Computed values

Within PBEsol, a single Lu vacancy at the mixed Lu/Si-terminated LuSi(001) surface (CrB type) (bulk-truncated surface) (remark: not checked against measurements; this ideal face wouldn't be stable in equilibrium) is found to have an effective formation energy (stoichiometric bulk reference, 300 °C) of 1.06 eV.
Within LAK on r2SCAN geometries, an O atom (neighbours Ga at 1.81 Å (which has 4 O), Zn at 1.99 Å (4 O), In at 2.06 Å (4 O); 1.8 Å from the defect) at an O vacancy (charge +2; the missing O was bonded to 3 In and 1 Ga; nearest metals Ga at 2.1 Å, In at 2.4 Å, In at 2.4 Å, In at 2.6 Å and In at 3.1 Å) in amorphous InGaZnO4 of low density (5.53 g/cm³) (remark: such values missed their lab check; a learned potential made the glass) is found to have a ¹⁷O quadrupole coupling constant (C_Q) of 4.82 MHz and a quadrupole asymmetry parameter η of 0.54.
the unimolecular decomposition of SiHF$_{2}$Br(g) to SiHFBr(g) and F(g) was studied in PBE0-D3(BJ)//ωB97X-D3(BJ) (remark: not checked against measurements), where its ΔE$_{diss}$(0 K) equals 6.48 eV.
The reaction O-H* + MoOCl4 → O-MoOCl3* + HCl at a full inhibitor layer of butylphosphonic acid (bound by BuPO3H2 + OH* → PC4H10O3* + H2O; 3.4 per nm²), less one molecule per cell, on amorphous SiO$_{2}$ with 4.1×10¹⁴ OH/cm² (1.45 nm² supercell) was studied in r2SCAN+rVV10 (remark: one patch of a glass that a learned potential made; the slab has a lower form), where its reacting H-Cl distance at the transition state equals 1.44 Å, its reacting Mo-O distance at the transition state equals 2.09 Å, its reacting O-H distance at the transition state equals 1.36 Å and its reacting Mo-Cl distance at the transition state equals 2.79 Å.
Within ωB97M-V/SMD//B3LYP-D4, the aqueous cleavage of the Ge-Si bond of Ge(OSiH3)3-SiH3 (a cluster model of SiGe under its native oxide) by F⁻ (plus 3 explicit H2O, etchant conc. 1 M, proceeding associatively) (remark: this method missed its lab check; the change with temperature is unreliable; B3LYP-D4 and ωB97M-V disagree, so the saddle may be misplaced; ωB97M-V's barriers for Ge and SiGe are far above those from measured etch rates) is found to have an overall free-energy barrier ΔG‡ (80 °C, largest climb from the reactants or any earlier minimum) of 172.1 kJ/mol and a lg(k/s⁻¹) per bond from Eyring theory at 80 °C and c(etchant) = 1 mol/L of -12.6.
Within r2SCAN, H interstitial in 10:1:1 (In:Ga:Zn) amorphous In-Ga-Zn oxide (q = +1, hydroxyl with O–Zn = 1.92 Å and O–In = 2.07 Å, next O at 1.81 Å from H) (remark: a learned potential made the glass; this method's wavenumbers just missed their lab check) is found to have an O-H stretching mode frequency (harmonic) of 3364 cm-1, an O-H bond length of 0.982 Å and a H Bader charge of 0.63 e.
Within TASK on r2SCAN geometries, 4H-SiC (P63mc) with P on 0.781% of the Si sites (3.8×10²⁰ cm⁻³) (periodic array of neutral dopants, site beside 4 C (quasi-cubic), at the undoped r2SCAN lattice, site symmetry 3m, no spin-orbit coupling) (remark: the same calculation in HSE06 missed its lab check; another form is close in energy, and other methods may prefer it) is found to have a calculated shift in band-gap energy when the undoped host is given as many electrons, balanced by a uniform positive background charge of -0.010 eV, a m*$_{opt}$ (undoped host + jellium, same electron concentration) of 0.390 m_e and a bare plasma frequency ω$_{p}$ of the dopant-free host with equally many electrons in jellium of 1.16 eV.
a free-standing (112) film of 6 cation layers cut from anatase (I41/amd) TiO2 (at -2% biaxial strain, bare) was studied in HSE06 on r2SCAN+rVV10 geometries (remark: not checked against measurements; the k-mesh can miss a band edge), where its E$_{vac}$ − E$_{CBM}$(bulk) averaged over both faces equals 5.26 eV.
the gas-phase dissociative ionization e⁻ + SiEt → Si + C2H5⁺ + 2 e⁻ was studied in ωB97M-V//ωB97X-D3(BJ) (remark: not checked against measurements), where its thermochemical threshold at 0 K equals 10.83 eV.
A Ga atom (neighbours O at 1.82, 1.87, 1.87 and 1.89 Å; nearest metal Ga at 2.82 Å; 2.04 Å from the defect) at an O vacancy (charge +1; the missing O was bonded to 3 Ga; nearest metals Ga at 1.9 Å, Ga at 2.0 Å, Ga at 2.2 Å, Ga at 3.1 Å and Ga at 3.3 Å) in amorphous Ga2O3 was studied in HSE06 on r2SCAN geometries (remark: not checked against measurements; a learned potential made the glass; this method's Ga and In couplings were 30 to 70% too small in two measured radicals; the isotropic part lacks core polarization; this form is never the stable one in HSE06), where its isotropic ⁶⁹Ga hyperfine interaction A$_{iso}$ equals 132 MHz, its principal hyperfine parameter A$_{ii}$(⁶⁹Ga), smallest by absolute value equals 123 MHz, its principal ⁶⁹Ga HFCC (middle in magnitude) equals 124 MHz and its ⁶⁹Ga hyperfine tensor eigenvalue of greatest magnitude equals 150 MHz.
MoF$_{2}$ surface species on a Mo$_{5}$Si$_{3}$(110) slab with silicon termination was studied in RPBE//rev-vdW-DF2 (remark: the same calculation in rev-vdW-DF2 missed its lab check), where its formation energy referenced to solid Mo and gas-phase HF and H$_{2}$ equals -0.76 eV.
Within r2SCAN molecular dynamics, one impact of a neutral 14.3 eV Xe atom on bare Pt(111) (incident at 45° from the normal, on a line that passes 1.61 Å from Pt at the top and 1.20 Å from Pt at the top, slab at 0 K, depths below the host's highest atom, negative above it) (remark: one trajectory, not a mean) is found to have a kinetic energy (KE) of the bombarding particle after 1.3 fs of 14.36 eV, a kinetic energy (KE) of the bombarding particle after 16.5 fs of 14.40 eV, a kinetic energy (KE) of the bombarding particle after 30.6 fs of 14.43 eV, a kinetic energy (KE) of the bombarding particle after 44.7 fs of 14.34 eV, a kinetic energy (KE) of the bombarding particle after 59 fs of 13.67 eV and a kinetic energy (KE) of the bombarding particle after 73.9 fs of 11.72 eV.